Simulation summary

## IGZO in P2/m, No. 10, (Va_Ga–Sn_Ga) defect complex, ordered cations, spin moment of 1 μB in the +1 charge state and 2 μB in the 0 charge state, with the +1 state in a metastable geometry
DD-r2SCAN + one-dimensional multiphonon theory with HSE06 coupling results
remark: may be a broken-symmetry spin state; one charge is never the lowest (negative U); the spin is unsure; from an extrapolated curve; other routes probably dominate; such values missed their lab check badly, and real capture can be far faster
direct multiphonon-emission cross section for valence-band hole capture at 300 K, q = 0: 9.9e-17 cm²

## Ga3AlP4 in P-43m, Pt on Al's site, an ordered alloy
HSE06 results
remark: a charge may not be stable
minimum stable charge state: -3 e

## hafnium substituting for gallium near the interface of amorphous HfO₂ on amorphous InGaZnO₄, layer: amorphous InGaZnO₄, distance from interface 1: 2.9 Å, bonded atoms: 4 O
HISS results
remark: one site in one model; shallow levels aren't counted
stable charge state across the a-InGaZnO₄ band gap: 1 e

## ordered Mg₀.₂₅Zn₀.₇₅Se in P-43m, No. 215, Ca_Mg defect, alloy with ordered site occupancies
DD-RSH-CAM results
only stable charge state q: 0.00 e

## perovskite BaTiO3 with 4 La for Ba and 4 Al for Ti in 8 formula units, one quasi-random cell, stress-free, space group Cc, pseudocubic axes a ≤ b ≤ c
PBEsol results
remark: not checked against measurements
lattice parameter a: 3.878 Å
lattice parameter b: 3.878 Å
c-axis lattice constant: 3.886 Å
volume per formula unit: 58.43 Å3
average cation–anion–cation bond angle between linked octahedra: 174.8 °

## ZnF2(110) with one added ZnF2 unit, ligand transfer F* + TiCl4 → Cl* + TiFCl3, which hands Cl to the added Zn atom (originally bonded to 5 F), 1.65 nm² cell
RPBE//r2SCAN+rVV10 results
remark: not checked against measurements
E_ads of the reactant prior to reaction (more negative = stronger binding): -0.47 eV
reaction energy with products still adsorbed, relative to the separated reactants: -0.47 eV
ΔE_rxn (separated reactants → separated products, lowest-energy surface configuration found): -0.58 eV

## clean Rh(111), ordered monolayer of the thiol C11H22S (R-SH → RS* + ½ H2, R = undec-10-enyl)
BEEF-vdW on rev-vdW-DF2 geometries results
remark: this kind of calculation missed its lab check
packing density with the lowest energy per molecule among 4.02, 4.6 and 5.36: 4.02 molecules/nm²

## silicon, vanadium interstitial defect paired with a substitutional gold atom, charge +2, spin 1, about C2v symmetry, nucleus: Si with 4 Si at 2.34 to 2.35 Å, 4.8 Å from the atom with the most spin, mean of 2 alike
PBEsol on HSE06 geometries results
local spin population from Voronoi analysis: 0.021 electrons

## reaction of cyclopentadienylzirconium trichloride (ZrCpCl3*) with Al(CH₃)₂* to ZrCpCl2* + Al(CH₃)₂Cl* on Al-terminated D0_23 ZrAl₃(110)
harmonic transition-state theory on r2SCAN+rVV10//rev-vdW-DF2 results
remark: the same calculation in rev-vdW-DF2 missed its lab check on barriers; the barrier may be too low, as DFT didn't follow the whole path
log10 of the forward rate coefficient in s⁻¹ per surface site at 200 °C, for unit coverages of the reactants: 9.9
log10 of the forward rate coefficient in s⁻¹ per surface site at 300 °C, for unit coverages of the reactants: 10.3
log10 of the forward rate coefficient in s⁻¹ per surface site at 400 °C, for unit coverages of the reactants: 10.5
log₁₀(k_−1/s⁻¹), reverse step, per site with θ = 1 for each reacting adsorbate, T = 300 °C: 5.5

## elementary step AlHCl₂* + * → AlHCl* + Cl* on NiAl(100) with Al termination
harmonic transition-state theory on rev-vdW-DF2 results
remark: this method missed its lab check on barriers
decadic logarithm of the forward rate coefficient in s⁻¹ at 200 °C: 10.2
decadic logarithm of the forward rate coefficient in s⁻¹ at 300 °C: 10.7
decadic logarithm of the forward rate coefficient in s⁻¹ at 400 °C: 11.1
log₁₀(k_−1/s⁻¹), reverse step, per site with θ = 1 for each reacting adsorbate, T = 300 °C: 8.0
log10 of the probability of reaction per surface impingement from the gas at 300 °C: 0.0

## osmium monosilicide in Pm-3m, No. 221, freestanding 2.29 nm (110) film, 11-layer slab at 300 K, current in the [001] direction
r2SCAN results
remark: not checked against measurements
G_ball/W (ΔEF = -0.2 eV): 18.4 G₀/nm
G_ball/W (ΔEF = -0.1 eV): 17.3 G₀/nm
G_ball/W (ΔEF = +0.1 eV): 15.5 G₀/nm
G_ball/W (ΔEF = +0.2 eV): 15.2 G₀/nm

## bixbyite indium oxide in Ia-3, No. 206, Se_O defect, spin magnetic moments of 1 and 0 μB in charge states +1 and 0, respectively
r2SCAN results
remark: one charge is never the lowest (negative U); such barriers missed their lab check, and real ones can be far lower
classical thermal barrier for electron capture from the 1D configuration-coordinate model, starting charge state +1: 0.00 eV
Marcus-theory energy barrier to electron capture, initial charge +1: 0.00 eV

## TaN in P-6m2, free-standing 3.05 nm thick (10-10) film, 24 atomic layers, unlike faces with the top one Ta-terminated
r2SCAN results
density of states at the Fermi level: 0.157 states/(eV atom)

## (101)-oriented alpha-cristobalite SiO₂ with 4.9 Q3 Si-OH surface sites per nm², band of the antisymmetric Ti-O stretch of O bonded to C and Ti (mixed with the O-C stretch of CH3 bonded to O; one mode per cell) at the reacting site after the step Hf-O-H* + Ti(OMe)4 → Hf-O-Ti(OMe)3* + MeOH (earlier: HfCl4 binds at O-H and loses Cl as HCl, then H2O replaces the grafted group's Cl with OH, releasing HCl (three times)), in-plane cell area of 1.6 nm²
PBEsol results
remark: not checked against measurements; the product may have lower forms; rough, from few k-points
IR band intensity per simulation cell (sum over both field directions parallel to the surface): 53 km/mol

## reactant complex of the gas-phase abstraction Al(CH3CH(CH3)O)(CH3)2 + F → Al(CH3C(CH3)O)(CH3)2 + HF, spin doublet
ωB97X-D3(BJ) results
ΔS with respect to the free reactants at 298 K and 1 bar: -122.3 J/(mol K)
length of the additional Al-F bond between the two reactants: 1.67 Å
Al–F Mayer BO (additional inter-reactant bond): 1.04
overall charge on the first reactant's atoms by Hirshfeld (stockholder) partitioning: 0.32 e
excess of spin-up over spin-down electrons on the first reactant's atoms: 0.98

## transition state of the gas-phase reaction Mo(MeCp)(CO)(NO) + SiH3NHSiH3 → MoH(N(SiH3)2)(MeCp)(CO)(NO), singlet path; second reactant: a molecular model of an imide bridge; surface modeled: silicon nitride
ωB97X-D3(BJ) results
breaking H–N bond length: 1.51 Å
H-N Mayer bond order (breaking bond): 0.19
r_Mo–H (forming bond): 1.72 Å
Mayer bond order between the bond-forming Mo and H atoms: 0.54
r_Mo–N (forming bond): 2.18 Å
Mayer bond order between the bond-forming Mo and N atoms: 0.51